Task: estimate the r2SCAN result for KBi(SO4)Cl2 (P212121).
Answer: CBM effective mass 2.70 m₀

Q: What does r2SCAN+rVV10 give for MnScInSe3 (P21/m)?
A: The distance to the convex hull is 71 meV/atom, the cohesive energy of the solid is 4.24 eV/atom and the ρ is 4.92 g/cc.